First-principles data

Task: estimate the r2SCAN result for an O atom (bonded to 3 Zn; 2.86 Å from the defect) at an O vacancy holding one H (charge +1; as H on metal; the missing O was bonded to 4 Zn; nearest metals Zn at 2.0 Å, Zn at 2.1 Å, Zn at 2.2 Å, Zn at 2.6 Å and Zn at 3.6 Å) in amorphous indium zinc oxide with an atomic In:Zn ratio of 1:5 (remark: such values missed their lab check; a learned potential made the glass; includes a lasting rearrangement of the glass).
Answer: quadrupole coupling C_Q of ¹⁷O 2.90 MHz and field-gradient asymmetry η 0.43

Q: What does rev-vdW-DF2 give for Mo((CH3)3CN)2(C2H4)Cl adsorbed on Mo(110) (remark: this method missed its lab check; some starts fell apart, so it may be short-lived)?
A: The formation energy (against Mo(s), CH4(g), NH3(g), HCl(g) and H2(g)) is 2.61 eV.

Task: estimate the r2SCAN + T-matrix and Boltzmann transport result for a beryllium atom occupying a boron lattice site in c-boron arsenide (BTE-RTA, T = 300 K, q = -1, n_def = 1e20 cm⁻³, carrier-phonon scattering not included) (remark: this method missed its lab check on dopants that give free carriers).
Answer: phonon frequency (below which 50% of the heat is carried) 4.4 THz and phonon mean free path (below which 50% of the heat is carried) 310 nm

Q: What does HSE06 give for an indium atom occupying a tantalum lattice site in B-tantala [C2/c, #15]?
A: The emission width at 300 K (electron capture at charge -1) is 0.79 eV.

Task: estimate the rev-vdW-DF2//r2SCAN+rVV10 result for tetrakis(dimethylamido)hafnium adsorbed on a full inhibitor layer of pivalic acid (bound by tBuCOOH + OH* → C5H9O2* + H2O; 2.8 per nm²) on amorphous SiO2 with 4.1 OH per nm² (1.45 nm² cell) (remark: not checked against measurements; one patch of a glass that a learned potential made; the slab has a lower form).
Answer: molecular adsorption energy (negative if bound) -0.71 eV

Task: estimate the optB88-vdW on rev-vdW-DF2 geometries result for an ordered monolayer of the thiol C8H18S (R-SH → RS* + ½ H2, R = octyl) on bare Ir(111) (3.93 molecules per nm², 1 per cell) (remark: not checked against measurements; noisy by about 0.05 eV).
Answer: work function of the uncoated surface 5.77 eV

Q: What does LAK ΔSCF on r2SCAN geometries give for an O atom (neighbours Ga at 1.82 Å (which has 4 O), Zn at 1.87 Å (4 O), Ga at 1.88 Å (3 O); 3.06 Å from the defect) at an O vacancy (charge 0; the missing O was bonded to 3 Ga; nearest metals Ga at 1.4 Å, Ga at 1.7 Å, Ga at 1.9 Å, Zn at 3.5 Å and Zn at 3.5 Å) in amorphous multicomponent oxide with In, Ga and Zn cations in a mole ratio of 1:3:2 (remark: not checked against measurements; a learned potential made the glass)?
A: The core-level O 1s binding-energy shift (relative to its element's mean in the defect-free film) is -0.21 eV.

Q: What does PBE0-D3(BJ) give for the gas-phase reaction SiF3(OtBu) → SiF3(OH) + Me2C=CH2 (remark: not checked against measurements)?
A: The activation enthalpy at 298 K (one step) is 196.7 kJ/mol and the activation entropy at 298 K and 1 bar (one step) is 22 J/(mol K).

Task: estimate the r2SCAN on HSE06 geometries result for a germanium atom occupying a nitrogen lattice site in hexagonal gallium(III) nitride (defect charge +2, electron spin 3/2, point symmetry close to C_3v).
Answer: net spin on all the Ga atoms 0.55 electrons, net spin on all the Ge atoms 1.22 electrons and net spin on all the N atoms 1.23 electrons

Task: estimate the PBEsol result for W_5/α-MoO3(010) (clean surface) (before reaction with the surface) (remark: the same calculation in r2SCAN+rVV10 missed its lab check; may include a change of the surface itself; an atom lies within the surface; a much lower form may have been missed; rests on an intact structure that is metastable against reacting with the surface).
Answer: energy of the heaped or upright form less the flat-lying form -2.04 eV

Task: estimate the rev-vdW-DF2 result for the reaction Co(acac)* → Co(CH3C(O)CHC(CH2)O)* + H* on Co(0001) (acac: acetylacetonate) (remark: this method missed its lab check).
Answer: activation barrier from the adsorbed reactant 0.44 eV

Q: What does r2SCAN+rVV10 give for one Ne atom in Si30C10O55H30 model of organosilicate glass (SiCOH) with a methyl-to-silicon ratio of 1:3 (most stable site in a single supercell, center 2.84 Å from the nearest unperturbed host atom, shortest guest–host distance d(Ne–H) = 2.84 Å) (remark: not checked against measurements; the glass is a bond-switching model)?
A: The solution energy (from the free gas, negative if bound) is -0.13 eV and the zero-point correction to the solution energy is 0.01 eV.

Task: estimate the DD-RSH-CAM result for a palladium atom occupying an yttrium lattice site in cubic yttria [Ia-3, #206] (at the 8a Wyckoff position with 6 O nearest neighbours, average distance 2.28 Å) (remark: a further charge may be stable).
Answer: highest stable charge 1 e and lowest stable charge -3 e

Task: estimate the r2SCAN+SOC result for YPt2Si [Pnma, #62] (structure relaxed with r2SCAN, axes chosen so that a > b > c).
Answer: ballistic conductance per area (across the (111) plane) 0.285 ×10¹⁵ S/m²

Task: estimate the rev-vdW-DF2 on r2SCAN+rVV10 geometries result for single Ta atom on freestanding pristine monolayer SnS2 in the 1T phase (remark: not checked against measurements; may not be converged; a lower state that displaces an atom of the sheet isn't counted).
Answer: barrier to pass through the sheet from its deepest site 3.64 eV

Task: estimate the r2SCAN result for an H atom (of a hydroxyl; nearest O at 0.990 and 1.90 Å; its O has Zn at 2.00 Å (which has 4 O), Zn at 2.12 Å (5 O), Zn at 2.19 Å (5 O)) at interstitial H (charge +1; as a hydroxyl; nearest metals Zn at 2.4 Å, Zn at 2.5 Å, Zn at 2.6 Å, Zn at 2.8 Å and Zn at 2.9 Å) in amorphous In-Ga-Zn oxide (In:Ga:Zn = 1:3:6) (remark: such values missed their lab check, which had only other elements; a learned potential made the glass; includes a lasting rearrangement of the glass).
Answer: quadrupole coupling C_Q of ²H 0.224 MHz and field-gradient asymmetry η 0.01

Q: What does r2SCAN+rVV10 with PBEsol's Born charges and ε∞ give for Sr-site-substituted SrTiO3 in the perovskite structure (3 Ba per 4 f.u.) (lowest arrangement found, (001) film at -3% biaxial strain, space group P4mm, pseudocubic axes a ≤ b, single domain at 0 K and fixed strain) (remark: this method missed its lab check; for one orientation of the dopants; the cell is polar, so this may be a frozen ferroelectric's response; omits the quantum motion that keeps real SrTiO3 non-polar)?
A: The mean static permittivity is 56.6, the static permittivity normal to the film is 21.2, the static permittivity along a is 74.3, the static permittivity along b is 74.3 and the static permittivity along c is 21.2.

Task: estimate the scalar-relativistic MP2 result for the Na–S pair (neutral atoms, isolated) (lowest state found, referenced to the free atoms) (remark: not checked against measurements).
Answer: interaction energy (0.125 Å apart) 9076.0 eV, interaction energy (0.15 Å apart) 6691.9 eV, interaction energy (0.2 Å apart) 3941.0 eV, interaction energy (0.25 Å apart) 2478.6 eV, interaction energy (0.3 Å apart) 1648.6 eV and interaction energy (0.35 Å apart) 1156.0 eV

Q: What does r2SCAN ΔSCF on r2SCAN+rVV10 geometries give for a C atom (bonded to 3 H and N; one of 6 alike) of intact adsorbed HfCp(NMe2)3 on (111)-oriented CoSi2 with a bare surface ending in the atomic planes Si, Co, Si (adsorbed at a surface density of 0.91 × 10¹⁴ per cm²) (remark: not checked against measurements)?
A: The core-level C 1s binding-energy shift (relative to C bonded to 3 H and N in gaseous HfCp(NMe2)3, after adding the adsorbate-free surface's work function) is 0.16 eV, the initial-state part of the C 1s shift (relative to C bonded to 3 H and N in gaseous HfCp(NMe2)3, after adding the adsorbate-free surface's work function) is 2.25 eV and the final-state (screening) part of the C 1s shift (relative to C bonded to 3 H and N in gaseous HfCp(NMe2)3, after adding the adsorbate-free surface's work function) is -2.09 eV.

Task: estimate the scalar-relativistic r2SCAN result for the Al–Tc pair (neutral atoms, isolated) (spin-polarized (unrestricted), lowest state found).
Answer: net number of unpaired spins (0.5 Å apart) 0.00, net number of unpaired spins (0.6 Å apart) 0.00, net number of unpaired spins (0.9 Å apart) 0.00, net number of unpaired spins (1 Å apart) 0.00, net number of unpaired spins (1.1 Å apart) 0.00 and net number of unpaired spins (1.2 Å apart) 2

Q: What does LAK on r2SCAN geometries give for an O atom (bonded to 2 In and 1 Ga; to 4 In without the defect; 3.06 Å from the defect) at interstitial H (charge +1; as a hydroxyl; nearest metals In at 2.5 Å, In at 2.8 Å, In at 2.9 Å, In at 3.1 Å and In at 3.1 Å) in amorphous In-Ga-Zn oxide (In:Ga:Zn = 3:1:1) (remark: such values missed their lab check; a learned potential made the glass)?
A: The quadrupole coupling C_Q of ¹⁷O is -3.47 MHz.

Q: What does ωB97M-V//ωB97X-D3(BJ) give for gaseous IrH(CO)4 (name: tetracarbonylhydridoiridium)?
A: The ground-state spin multiplicity is 1.

Task: estimate the scalar-relativistic r2SCAN result for an isolated pair of neutral Si and Ag atoms (lowest electronic state found, spin-unrestricted).
Answer: net number of unpaired spins (2 Å apart) 1 and net number of unpaired spins (2.2 Å apart) 1

Q: What does r2SCAN+rVV10 give for cobalt in an interstitial position in α-stannous oxide [P4/nmm, #129]?
A: The distance from the Co atom to its nearest neighbour, O (charge +1) is 2.00 Å.

Task: estimate the B3LYP-D4/C-PCM result for the second transition state in the aqueous cleavage of the Si-F bond of Si(SiH3)3-F (a cluster model of silicon after a halogen's etch) by OH⁻ (1 further explicit water, etchant at 1 mol/L, associative path; at this point: Si-F breaks).
Answer: Si-F distance (bond to the leaving group) 2.132 Å and magnitude of the imaginary frequency 106 cm-1

Task: estimate the r2SCAN result for Cl on O's site in amorphous In-Ga oxide (In:Ga = 3:1) (at an O site originally bonded to Ga at 1.81 Å, Ga at 1.99 Å, In at 2.10 Å, Fermi level at the conduction band minimum, against ½Cl2 and ½O2) (remark: a learned potential made the glass; not checked against measurements; one site in one model; in a larger cell the conduction band may take its electrons; the ion has left its site, so it's more like an interstitial near a neutral vacancy).
Answer: formation energy (charge -1) 3.25 eV

Q: What does scalar-relativistic r2SCAN give for an isolated pair of neutral C and Nb atoms (lowest electronic state found)?
A: The highest occupied orbital energy (0.4 Å apart) is -3.91 eV, the highest occupied orbital energy (0.45 Å apart) is -3.61 eV, the highest occupied orbital energy (0.5 Å apart) is -3.42 eV, the highest occupied orbital energy (0.6 Å apart) is -3.27 eV, the highest occupied orbital energy (0.7 Å apart) is -3.31 eV and the highest occupied orbital energy (0.8 Å apart) is -3.28 eV.

Q: What does ωB97X-D3(BJ) give for gaseous AlF3(NCMe)⁺ (doublet, cation of: (acetonitrile)trifluoroaluminium)?
A: The Hirshfeld charge on the Al atom is 0.81 e, the least positive Hirshfeld charge on one F atom is -0.26 e, the most positive Hirshfeld charge on one F atom is -0.02 e, the Hirshfeld charge on the acetonitrile ligand is 0.49 e, the Hirshfeld spin population on the Al atom is 0.00 and the lowest Hirshfeld spin population on one F atom is 0.00.

Q: What does r2SCAN+rVV10 give for a 180° domain wall on the (100) plane of Pca2_1 Hf0.5Zr0.5O2 (with the tetragonal pattern kept and the polar layers in register, cations ordered in planes that alternate along a)?
A: The mean bond length of Hf (inside a domain) is 2.144 Å, the mean bond length of Zr (inside a domain) is 2.159 Å, the mean bond length of Hf (at the wall) is 2.140 Å, the mean bond length of Zr (at the wall) is 2.154 Å, the mean bond length of Zr (at the moving wall's transition state) is 2.160 Å and the mean bond length of Hf (at the moving wall's transition state) is 2.158 Å.

Task: estimate the r2SCAN-D4//ωB97X-D3(BJ) result for the gas-phase dissociation AlMe(NH2) → Al(NH2) + CH3 (remark: not checked against measurements).
Answer: bond dissociation energy at 0 K 1.78 eV

Q: What does a collision-limit estimate on PBE0-D3(BJ) give for the gas-phase reaction [Bi(OEt)3]2 → 2 Bi(OEt)3 (remark: not checked against measurements)?
A: The log10 of an upper bound on the high-pressure rate constant in s⁻¹ (200 °C) is 11.5.

Q: What does rev-vdW-DF2//r2SCAN+rVV10 give for BCl3 adsorbed on Ge(100)-(2×1) with H-Ge-Ge-H surface dimers (one H per dimer atom) (1.28 nm² surface unit cell) (remark: not checked against measurements)?
A: The molecular adsorption energy (negative if bound) is -0.28 eV.